First-principles data

| compound | space group | case | method | remark | result |
|---|---|---|---|---|---|
| ternary skutterudite Rh2Ge3Se3 | R-3 | Rh vacancy, site 18f at 0.0 0.5 0.25 | r2SCAN with HSE06 band edges | - | unpaired electrons (charge -1) 0.00; unpaired electrons (charge -2) 1; unpaired electrons (charge -3) 0.00 |
| MgIrPdSn (1 0 0) | F-43m | terminated by a half-occupied layer of MgSn, with IrPd beneath | DFT-r2SCAN | - | surface energy 1.51 J/m2 |
| La₂MgGa₇ (1 0 0) | P-4m2 | LaMgGa₃-terminated, with LaGa₄ beneath | DFT-r2SCAN | - | work function 3.70 eV |
| cubic Y₂O₃ | Ia-3 | Si_Y-Hᵢ pair | DFT-HSE06 | - | transition level above valence band (+2/0) 3.56 eV; transition level below conduction band (+2/0) 2.10 eV |
| monoclinic ZrO₂ | P2₁/c | Ti_Zr-Oᵢ pair | DFT-HSE06 | shallow levels aren't counted | highest stable charge 2 e |
| spinel ZnIn₂O₄ (1 1 1) | - | terminated by a half-occupied layer of In, with Zn beneath | DFT-r2SCAN | - | tensile surface stress averaged over directions -1.3 N/m |
| Fe₂Al₉ (1 1 1) | P2₁/c | Al-terminated, with Al and 2 Al beneath | DFT-r2SCAN | - | work function 4.11 eV |
| La₃Pt₄Ga₄ (0 1 1) | Immm | LaGa-terminated, with Pt beneath | DFT-r2SCAN | - | work function 2.91 eV |